r²SCAN run on SrCaEr6Ir14Si14 (space group Pmm2, orthorhombic) finished: mass per unit volume = 11.53 g/cc, energy relative to the most stable decomposition products = 32 meV/atom, Fermi-level density of states = 0.34 per eV per atom
r²SCAN run on Li4Ca3AlPN6 (space group Cm, monoclinic) finished: mass per unit volume = 2.81 g/cc, energy relative to the most stable decomposition products = 9 meV/atom, cohesive energy (E_coh) = 4.30 eV per atom
r²SCAN run on Li8Hf7N12 (space group C2/m, monoclinic) finished: mass per unit volume = 8.60 g/cc, energy relative to the most stable decomposition products = 22 meV/atom, cohesive energy (E_coh) = 5.77 eV per atom
r²SCAN run on Li3Mg6HfTaO12 (space group F222, orthorhombic) finished: mass per unit volume = 5.23 g/cc, cohesive energy (E_coh) = 5.69 eV per atom